Computed values

Formula; Case; Theory; Remark; Result
gas-phase reaction SbH2(NHMe) → SbH2 + NHMe; -; ωB97M(2)//PBE0-D3(BJ); not checked against measurements; bond dissociation enthalpy at 298 K 236.0 kJ/mol
gas-phase reaction GeMe3Cl → GeMe3 + Cl; -; ωB97M-V//PBE0-D3(BJ); -; "bond dissociation enthalpy at 298 K 437.9 kJ/mol; Gibbs energy of reaction at 298 K and 1 bar 397 kJ/mol; Gibbs energy of reaction at 500 K and 1 bar 369 kJ/mol; Gibbs energy of reaction at 700 K and 1 bar 341 kJ/mol"
the gas-phase reaction GaH2(NEt2) → GaH2 + NEt2; -; ωB97M-V//PBE0-D3(BJ); not checked against measurements; "bond dissociation enthalpy at 298 K 328.0 kJ/mol; Gibbs energy of reaction at 298 K and 1 bar 276 kJ/mol; Gibbs energy of reaction at 500 K and 1 bar 241 kJ/mol; Gibbs energy of reaction at 700 K and 1 bar 206 kJ/mol"
the gas-phase reaction ScCp2(iPr) → ScCp2 + iPr; -; CCSD(T)//PBE0-D3(BJ); not checked against measurements; bond dissociation enthalpy at 298 K 243.1 kJ/mol
gas-phase reaction AlH3(PH3) → AlH3 + PH3; -; r2SCAN-D4//PBE0-D3(BJ); this method missed its lab check; bond dissociation enthalpy at 298 K 67.0 kJ/mol
gas-phase reaction ZrCpH3 → ZrCpH2 + H; -; r2SCAN-D4//PBE0-D3(BJ); not checked against measurements; bond dissociation enthalpy at 298 K 298.0 kJ/mol
the gas-phase reaction SnMe2(NH2)2 → SnMe2(NH2) + NH2; -; r2SCAN-D4//PBE0-D3(BJ); not checked against measurements; bond dissociation enthalpy at 298 K 289.4 kJ/mol
gas-phase reaction GaMe2(vinyl) → GaMe2 + vinyl; -; r2SCAN-D4//PBE0-D3(BJ); not checked against measurements; bond dissociation enthalpy at 298 K 327.4 kJ/mol
gas-phase reaction WOF4(OH2) → WOF4 + H2O; -; r2SCAN-D4//PBE0-D3(BJ); this method missed its lab check; bond dissociation enthalpy at 298 K 70.9 kJ/mol
the gas-phase reaction SiMe3(hmds) → SiMe3 + hmds; hmds: bis(trimethylsilyl)amido; ωB97M-V//PBE0-D3(BJ); not checked against measurements; "bond dissociation enthalpy at 298 K 465.5 kJ/mol; Gibbs energy of reaction at 298 K and 1 bar 395 kJ/mol; Gibbs energy of reaction at 500 K and 1 bar 347 kJ/mol; Gibbs energy of reaction at 700 K and 1 bar 300 kJ/mol"
gas-phase reaction SiCl3(NEtMe) → SiCl2(NEtMe) + Cl; -; ωB97M(2)//PBE0-D3(BJ); -; bond dissociation enthalpy at 298 K 464.0 kJ/mol
the gas-phase reaction MgCp2(CO) → MgCp2 + CO; -; ωB97M(2)//PBE0-D3(BJ); "not checked against measurements; a ligand is only loosely held"; bond dissociation enthalpy at 298 K 4.8 kJ/mol
the gas-phase reaction SnH3F → SnH2F + H; -; r2SCAN-D4//PBE0-D3(BJ); -; bond dissociation enthalpy at 298 K 301.7 kJ/mol
gas-phase reaction SiMe3(CF3) → SiMe3 + CF3; -; PBE0-D3(BJ); -; "bond dissociation enthalpy at 298 K 365.5 kJ/mol; reaction entropy at 298 K and 1 bar 183 J/(mol K)"
gas-phase reaction BCl2(StBu) → BCl2 + StBu; -; CCSD(T)//PBE0-D3(BJ); not checked against measurements; bond dissociation enthalpy at 298 K 424.3 kJ/mol
gas-phase reaction As(nPr)3 → As(nPr)2 + nPr; -; PBE0-D3(BJ); -; "bond dissociation enthalpy at 298 K 255.6 kJ/mol; reaction entropy at 298 K and 1 bar 205 J/(mol K)"